Task: estimate the DFT-HSE06 result for vanadium substituting for Hf (site 1 of 3) in Hf₃SnO₈ (P2) (substituted fraction x = 1/6).
Answer: calculated gap between filled and empty levels 2.958 eV, net spin moment of the cell 1 μB and largest spin moment on one atom 0.978 μB